DFT (r2SCAN) run on CeCoSi3 in I4mm finished: volume per atom = 16 Å³ per atom
r²SCAN+rVV10 run on Cl1 F2 K1 Sn1 in P21/m finished: computed bandgap = 3.0 eV
r²SCAN+rVV10 run on BaBi in Pm-3m finished: crystallographic density Dx = 7.34 g/cm3, cohesive energy Ec = 3.34 eV/atom, D(EF) = 1.331 per eV per atom
DFT (r2SCAN) run on C1 Y1 Zn3 in Cmcm finished: magnetization M = 0.0 μB per atom
DFT (r2SCAN) run on Ba5Ca3Nb9O27 in R3 finished: lowest plasma frequency ωp along any direction = 3.63 eV, largest principal value of the plasma frequency tensor = 3.65 eV, root mean square Fermi velocity = 5.56 10⁵ m/s, ρλ = 21.2 10⁻¹⁶ Ω m², product of bulk resistivity and mean free path along the most favourable axis = 21.2 10⁻¹⁶ Ω m², ρλ along the worst axis = 21.2 10⁻¹⁶ Ω m²
vdW-DF-cx run on As2 Ge2 S2 Se3 in P-3m1 finished: volume per atom = 21 Å³ per atom
DFT-PBEsol run on Pt2 Sc1 Zr1 in P-3m1 finished: ΔHf = -1.1 eV/atom
hybrid DFT (HSE06) run on Ga1 H4 Na1 in Cmcm finished: computed Eg^dir = 6.22 eV